DFT results

HSE06 predicts that a carbon dangling bond (three silicon neighbors) with added hydrogen near the interface between SiO2 and the polar faces of 4H-SiC (model 4) (4H-SiC(000-1) C-face/SiO2, interface no. 2, 0.9 Å on the semiconductor side) (remark: one site in one model; a lower structure may be missing; this method missed its lab check) has a dissociation energy for release of a free H atom, defect charge q = 0 in both initial and final states of 4.45 eV, an energy released on capture of an isolated hydrogen atom from vacuum (E_F − E_V = 0 in 4H-SiC) of 4.45 eV, an energy released on binding a free H atom with the Fermi level in the middle of the 4H-SiC band gap of 4.43 eV and an energy released on binding a free H atom with the Fermi level at the bottom of the 4H-SiC conduction band of 2.86 eV.